DFT results

Q: What does r2SCAN+rVV10 give for a neutral interstitial carbon atom (C_i) in manganese hafnium arsenide (MnHfAs2) [P-3m1] (supercell size: 32 atoms, reference: pure elements) (remark: doubtful: it includes the strain energy of another functional's geometry)?
A: The E_form is 2.28 eV.

Q: What does DFT-PBEsol give for strontium copper oxide (SrCu2O3) [Cmmm]?
A: The average DOS within approximately ±0.4 eV of the Fermi level is 0.304 states/eV per atom.

Q: What does BEEF-vdW give for neutral copper on the nickel site (Cu_Ni) (site 1 of 2) in CoNi2Cu intermetallic [I-4m2] (simulation box of 36 atoms)?
A: The average DOS within approximately ±0.4 eV of the Fermi level is 1.131 states/eV per atom, the degree of spin polarisation around EF is -67.54 %, the cell spin magnetic moment is 24.04 Bohr magnetons and the highest spin moment of any atom is 1.687 Bohr magnetons.

Q: What does DFT-PBEsol give for NaLiMnI3Br [P1] (remark: doubtful)?
A: The electron effective mass is 7.20 m_e.

Task: estimate the r2SCAN+rVV10 result for Pt substituting for Pd in YPdGe2 [C2/m] (1 in 8) (remark: doubtful: the cells may differ in a second way, such as a distortion that only some of them made, so their differences needn't come from the stated change).
Answer: average DOS within approximately ±0.4 eV of the Fermi level 0.302 states/eV per atom

Task: estimate the r2SCAN+SOC result for the (110) surface of VWGeSi3 [P4mm] (11.3 Å film).
Answer: average DOS within approximately ±0.2 eV of the Fermi level 0.565 states/eV per atom

Q: What does DFT-r2SCAN give for a neutral Y vacancy (next to 3 C) in Y6C2N [C2/m] (36-atom cell)?
A: The avg. 1NN radial relaxation around the defect (+ outward, − inward) is 0.267 Å and the largest displacement of a host atom is 0.298 Å.

Task: estimate the DFT-HSE06 result for Ga7As5Sb2 [R3m].
Answer: heat of formation -0.37 eV atom⁻¹

Task: estimate the GW (G₀W₀@PBEsol) result for the (110) surface of ZnO [I4/m] (5.8 Å film).
Answer: calculated band-gap energy 4.04 eV
Experimentally, bulk ZnO (P63mc) has a band gap of 3.44 eV (0 K, direct).

Q: What does DFT (LDA) give for arsenic at the tellurium position (As_Te) (site 3 of 8) in ordered Cd0.875Zn0.125Te [P3m1] (1-in-24 replacement) (remark: doubtful: it includes the strain energy of another functional's geometry)?
A: The substitution energy E_sub is 1.37 eV.

Task: estimate the DFT-PBEsol result for palladium gold arsenide (Pd5AuAs) [P4/mmm].
Answer: volume 15.6 Å3/atom

Q: What does DFT (LDA) give for TaIr5 intermetallic [Cmmm]?
A: The average DOS within approximately ±0.2 eV of the Fermi level is 0.584 states/eV per atom.